Calculated properties

DFT-PBEsol run on β-quartz silica, (11-20)-plane biaxial strain: -2.4% finished: average electron effective mass = 0.53 m_0 [experimental value: SiO2 (amorphous): electron mass = 0.5 m_e (film, tunnelling effective mass, thermally grown thin oxide, Fowler-Nordheim tunnelling)]
PET-MAD-S 1.6 (machine-learned potential) run on rhombohedral ordered Ba0.5Ca0.5F2 (space group R-3m), biaxially strained by +2% in the (0001) plane, cell otherwise fixed finished: ΔE vs. the undeformed cell = 6.006 meV per atom, average of the two in-plane principal stresses (tension taken as positive) = 2.760 GPa